Computed values

NiCoHfSi2 [I-4m2], (001) plane strained biaxially by -1.6%; WC; density of states within about 0.2 eV of the Fermi energy 0.704 states/eV per atom
AgRhBaAs2 [I-4m2], (001) plane strained biaxially by -1.5%; PBEsol; density of states within about 0.2 eV of the Fermi energy 0.758 states/eV per atom; E_strain 1.957 meV per atom; average in-plane stress (σxx + σyy)/2 (tensile > 0) -0.632 GPa
In2AlAs2Bi [P3m1], at 3 GPa; SCAN; density of states within about 0.2 eV of the Fermi energy 0.089 states/eV per atom
AlGaHg2O4 [P-3m1]; PBEsol; density of states within about 0.2 eV of the Fermi energy 0.466 states/eV per atom
MoSiC2 [P3m1], external pressure of 8 GPa; PBE; density of states within about 0.2 eV of the Fermi energy 0.419 states/eV per atom
SiSn [P3m1], ε_biax = +3% in the (0001) plane, all other strains zero; r2SCAN; density of states within about 0.2 eV of the Fermi energy 0.115 states/eV per atom
K4PBr [R-3m]; PBEsol (remark: doubtful); density of states within about 0.2 eV of the Fermi energy 0.128 states/eV per atom
Sn2Ag2Ni3Au [Pmm2]; PBEsol; density of states within about 0.2 eV of the Fermi energy 0.560 states/eV per atom